DFT results

According to r2SCAN+rVV10, the etch step (*O)3Si(OH) + HF(g) + H2O(g) → (*O)2SiF(OH) + *OH + H2O(g) (HF breaking the Si-O back bond, with H2O as the proton's relay) on α-cristobalite SiO2(101) with 4.9 single silanols per nm² (1.63 nm² cell) has a net Bader charge on the reacting Si atom at the saddle point of 3.36 e and a net Bader charge on the reacting F atom at the saddle point of -0.86 e.